Calculated properties

Within r²SCAN, NbMoCo (space group Fddd, #70) is found to have an absorption cross section per unit volume of a small sphere in water from 400 to 700 nm of 9.1 μm²/μm³ and an absorption cross section per unit volume of a small sphere in water from 700 to 1350 nm of 3.2 μm²/μm³. Sr2PdPt2 (space group C2/c, #15) was studied in r²SCAN, where its absorption cross section per unit volume of a small sphere in water from 400 to 700 nm equals 19 μm²/μm³ and its absorption cross section per unit volume of a small sphere in water from 700 to 1350 nm equals 6.9 μm²/μm³. ordered Na0.5Li0.5H (space group R-3m, #166) was studied in r²SCAN, where its electric field gradient (EFG) Vzz at sodium nuclei equals -0.66 ×10²¹ V/m², its quadrupole asymmetry parameter for sodium equals 0.00, its magnitude of CQ(Na) equals 1.66 MHz, its Na NQR frequency ν_NQR (highest line) equals 0.830 MHz, its electric field gradient (EFG) Vzz at lithium nuclei equals 0.076 ×10²¹ V/m² and its quadrupole asymmetry parameter for lithium equals 0.00. CrGa2 (space group P4/mmm, #123) was studied in r²SCAN, where its stiffness coefficient c11 equals 191 GPa, its stiffness coefficient c12 equals -17.4 GPa, its stiffness coefficient c13 equals 41.1 GPa, its stiffness coefficient c33 equals 149 GPa, its stiffness coefficient c44 equals 73.6 GPa and its stiffness coefficient c66 equals 15.8 GPa. Within r2SCAN+rVV10, CsNa2AlSb2 (space group Ibam) is found to have a ΔEf of -0.5 eV per atom. Within r²SCAN, MgZrBi (space group P4/nmm, #129) is found to have a bulk modulus K of 67 GPa. La4BiSbSe2 (space group P2/m, #10) was studied in r2SCAN+rVV10, where its stiffness coefficient c11 equals 106 GPa, its stiffness coefficient c12 equals 34.2 GPa, its stiffness coefficient c13 equals 48.9 GPa, its stiffness coefficient c22 equals 110 GPa, its stiffness coefficient c23 equals 50.0 GPa and its stiffness coefficient c33 equals 93.4 GPa. Within r²SCAN, PtZnIn (space group P-62m) is found to have an average Bader volume of Pt of 22.7 Å^3, an average Bader volume of Zn of 12.8 Å^3 and an average Bader volume of In of 17.1 Å^3. Within r²SCAN, Ru2PtAl3 (space group Cmmm, #65) (remark: metallic, and in good metals electrons carry most of the heat) is found to have an electronic thermal conductivity κe at 300 K estimated using the Wiedemann-Franz law of 180 W/m·K, a Pugh's ductility index (B/G) of 1.75, a speed of sound (longitudinal) of 6.29 km/s, a speed of sound (transverse waves) of 3.58 km/s, a Debye velocity of 3.98 km/s, a Debye temperature (ΘD) of 498 K and a minimum lattice thermal conductivity of 1.3 W/m·K. Hf5ZnSn3 (space group P6_3/mcm, #193) was studied in r²SCAN, where its ε1 at 633 nm equals 6.4 and its imaginary relative permittivity (2nk) at 633 nm equals 16. Within r²SCAN, La2MnCu3Ge4 (space group P-4m2, #115) is found to have a magnetization of 0.25 T and a spin polarisation P(EF) of 42 %. Within r²SCAN, Ti3Au2Ga (space group P4/mmm) is found to have a stiffness coefficient c11 of 221 GPa, a stiffness coefficient c12 of 77.7 GPa, a stiffness coefficient c13 of 115 GPa, a stiffness coefficient c33 of 207 GPa, a stiffness coefficient c44 of 94.4 GPa and a stiffness coefficient c66 of 42.6 GPa.